a Σ13(510) grain boundary in Mo with S in hole 1 and O in hole 2
functional: LDA (VASP, on a learned potential's structure)
E_seg per defect: -2.54 eV

C-doped Ir Σ5(310) GB (interstitial site 1)
functional: LDA (CP2K, on a learned potential's structure)
RA: 0.824 fΩ m²